Computed values

An In atom (bonded to 5 O; 3.22 Å from the defect) at interstitial H (charge +1; as a hydroxyl; nearest metals Zn at 2.3 Å, In at 2.6 Å, In at 2.7 Å, In at 2.7 Å and In at 2.8 Å) in indium zinc oxide (amorphous, 2 In per 1 Zn) was studied in HSE06 on r²SCAN geometries (remark: such values missed their lab check, which had only other elements; a learned potential made the glass; the structure isn't a minimum in HSE06), where its C_Q (e²qQ/h) of ¹¹⁵In equals -150 MHz.
Within r2SCAN meta-GGA, an In atom (bonded to 5 O; 3.47 Å from the defect) at interstitial H (charge -1; as H on metal; nearest metals Ga at 1.8 Å, In at 1.9 Å, Zn at 3.0 Å, In at 3.4 Å and In at 3.4 Å) in a-In–Ga–Zn–O with cation ratio In:Ga:Zn = 3:1:1 (remark: such values missed their lab check, which had only other elements; a learned potential made the glass; usually not the lowest form at this charge) is found to have a C_Q (e²qQ/h) of ¹¹⁵In of 198 MHz and an EFG tensor asymmetry of 0.66.
Within r2SCAN meta-GGA, an In atom (bonded to 6 O; 3.80 Å from the defect) at interstitial H (charge -1; as a hydroxyl; nearest metals Zn at 2.4 Å, Zn at 2.4 Å, Zn at 2.5 Å, In at 2.5 Å and In at 3.1 Å) in indium zinc oxide (amorphous, 5 In per 1 Zn) (remark: such values missed their lab check, which had only other elements; a learned potential made the glass; metals trap two of the electrons, and in HSE06 such forms are almost never as stable as charge +1; includes a lasting rearrangement of the glass) is found to have a C_Q (e²qQ/h) of ¹¹⁵In of -132 MHz and an EFG tensor asymmetry of 0.50.
An In atom (neighbours O at 2.17, 2.20, 2.21, 2.29 and 2.31 Å; H at 1.81 Å; nearest metal In at 3.36 Å; 1.81 Å from the defect) at interstitial H (charge -1; as H on metal; nearest metals In at 1.8 Å, In at 2.6 Å, In at 2.9 Å, In at 3.0 Å and In at 3.1 Å) in a-In–Ga–Zn–O with cation ratio In:Ga:Zn = 10:1:1 was studied in r2SCAN meta-GGA (remark: such values missed their lab check, which had only other elements; a learned potential made the glass; the structure isn't a minimum in HSE06; usually not the lowest form at this charge), where its C_Q (e²qQ/h) of ¹¹⁵In equals -272 MHz and its EFG tensor asymmetry equals 0.55.
Within HSE06 on r²SCAN geometries, an In atom (bonded to 5 O; to 6 O without the defect; 3.62 Å from the defect) at an O vacancy holding one H (charge -1; as H on metal; the missing O was bonded to 1 In and 2 Ga; nearest metals Ga at 1.3 Å, Ga at 2.0 Å, In at 2.2 Å, Ga at 3.5 Å and Ga at 3.6 Å) in indium gallium oxide (amorphous, 1 In per 5 Ga) (remark: such values missed their lab check, which had only other elements; a learned potential made the glass; metals trap two of the electrons, and in HSE06 such forms are almost never as stable as charge +1) is found to have a C_Q (e²qQ/h) of ¹¹⁵In of -237 MHz.
An In atom (bonded to 6 O; to 5 O without the defect; 3.82 Å from the defect) at an O vacancy holding one H (charge +1; as H on metal; the missing O was bonded to 1 In and 3 Zn; nearest metals In at 2.0 Å, Zn at 2.1 Å, Zn at 2.3 Å, Zn at 3.1 Å and Zn at 3.2 Å) in indium zinc oxide (amorphous, 1 In per 5 Zn) was studied in HSE06 on r²SCAN geometries (remark: such values missed their lab check, which had only other elements; a learned potential made the glass), where its C_Q (e²qQ/h) of ¹¹⁵In equals -148 MHz.
An In atom (bonded to 5 O; 2.85 Å from the defect) at an O vacancy with one H 2.6 Å away (charge -1; as H on metal; the missing O was bonded to 3 In; the metals nearest to the vacant site are In at 1.6 Å, In at 2.2 Å, In at 2.5 Å, In at 2.8 Å and Ga at 3.0 Å) in indium gallium oxide (amorphous, 3 In per 1 Ga) was studied in HSE06 on r²SCAN geometries (remark: such values missed their lab check, which had only other elements; a learned potential made the glass; it may ionize in a larger cell; metals trap two of the electrons, and in HSE06 such forms are almost never as stable as charge +1; the sign means little, as η is near 1), where its C_Q (e²qQ/h) of ¹¹⁵In equals -198 MHz.
Within r2SCAN meta-GGA, an In atom (bonded to 6 O; 3.99 Å from the defect) at an O vacancy holding one H (charge +1; as H on metal; the missing O was bonded to 2 In and 2 Ga; nearest metals Ga at 1.9 Å, Ga at 2.2 Å, In at 2.4 Å, In at 2.4 Å and Zn at 3.5 Å) in amorphous In-Ga-Zn oxide (In:Ga:Zn = 2:3:1) (remark: such values missed their lab check, which had only other elements; a learned potential made the glass; the sign means little, as η is near 1) is found to have a C_Q (e²qQ/h) of ¹¹⁵In of 129 MHz and an EFG tensor asymmetry of 0.98.
Within HSE06 on r²SCAN geometries, an In atom (bonded to 5 O; 3.71 Å from the defect) at interstitial H (charge -1; as a hydroxyl; nearest metals In at 2.8 Å, In at 2.9 Å, Ga at 2.9 Å, In at 3.0 Å and In at 3.1 Å) in indium gallium oxide (amorphous, 2 In per 1 Ga) (remark: such values missed their lab check, which had only other elements; a learned potential made the glass; metals trap two of the electrons, and in HSE06 such forms are almost never as stable as charge +1; includes a lasting rearrangement of the glass) is found to have a C_Q (e²qQ/h) of ¹¹⁵In of 198 MHz.
Within r2SCAN meta-GGA, an In atom (bonded to 5 O at 2.07 to 2.25 Å) (the higher in coupling of 2 such) in indium gallium oxide (amorphous, 1 In per 1 Ga) (sample 8, generated by quenching, no defect introduced) (remark: such values missed their lab check, which had only other elements; a learned potential made the glass) is found to have a C_Q (e²qQ/h) of ¹¹⁵In of 305 MHz and an EFG tensor asymmetry of 0.53.
An In atom (bonded to 5 O; 2.65 Å from the defect) at an O vacancy (charge 0; the missing O was bonded to 4 In; nearest metals In at 2.0 Å, In at 2.1 Å, In at 2.5 Å, In at 2.7 Å and Ga at 3.4 Å) in a-In–Ga–Zn–O with cation ratio In:Ga:Zn = 4:1:1 was studied in LAK on r²SCAN geometries (remark: such values missed their lab check, which had only other elements; a learned potential made the glass), where its C_Q (e²qQ/h) of ¹¹⁵In equals -200 MHz.
Within HSE06 on r²SCAN geometries, an In atom (bonded to 4 O; 3.88 Å from the defect) at interstitial H (charge -1; as H on metal; nearest metals Ga at 1.5 Å, In at 2.3 Å, Ga at 3.4 Å, Ga at 3.7 Å and Zn at 3.8 Å) in a-In–Ga–Zn–O with cation ratio In:Ga:Zn = 3:2:1 (remark: such values missed their lab check, which had only other elements; a learned potential made the glass; usually not the lowest form at this charge; includes a lasting rearrangement of the glass) is found to have a C_Q (e²qQ/h) of ¹¹⁵In of -144 MHz.
Within r2SCAN meta-GGA, an In atom (bonded to 7 O; 3.49 Å from the defect) at an O vacancy with one H 2.2 Å away (charge -1; as H on metal; the missing O was bonded to 1 In and 2 Ga; the metals nearest to the vacant site are Ga at 1.0 Å, Ga at 1.8 Å, In at 2.7 Å, In at 3.0 Å and Zn at 3.4 Å) in a-In–Ga–Zn–O with cation ratio In:Ga:Zn = 2:1:1 (remark: such values missed their lab check, which had only other elements; a learned potential made the glass; metals trap two of the electrons, and in HSE06 such forms are almost never as stable as charge +1; the sign means little, as η is near 1) is found to have a C_Q (e²qQ/h) of ¹¹⁵In of -220 MHz and an EFG tensor asymmetry of 0.91.
Within LAK on r²SCAN geometries, an In atom (with a share of the trapped electrons; neighbours O at 2.07, 2.11, 2.26 and 2.28 Å; nearest metal In at 3.14 Å; 1.95 Å from the defect) at an O vacancy (charge 0; the missing O was bonded to 4 In; nearest metals In at 2.0 Å, In at 2.2 Å, In at 2.5 Å, In at 2.5 Å and In at 3.4 Å) in In2O3 (amorphous) (remark: such values missed their lab check, which had only other elements; a learned potential made the glass; it may ionize in a larger cell) is found to have a C_Q (e²qQ/h) of ¹¹⁵In of -197 MHz and an EFG tensor asymmetry of 0.42.
An In atom (bonded to 6 O at 2.18 to 2.39 Å) in a-In–Ga–Zn–O with cation ratio In:Ga:Zn = 1:2:1 (sample 8, generated by quenching, no defect introduced) was studied in r2SCAN meta-GGA (remark: such values missed their lab check, which had only other elements; a learned potential made the glass; the sign means little, as η is near 1), where its C_Q (e²qQ/h) of ¹¹⁵In equals -139 MHz and its EFG tensor asymmetry equals 0.91.
An In atom (bonded to 5 O at 2.07 to 2.23 Å) in indium gallium oxide (amorphous, 1 In per 2 Ga) (sample 4, generated by quenching, no defect introduced) was studied in HSE06 on r²SCAN geometries (remark: such values missed their lab check, which had only other elements; a learned potential made the glass), where its C_Q (e²qQ/h) of ¹¹⁵In equals -219 MHz.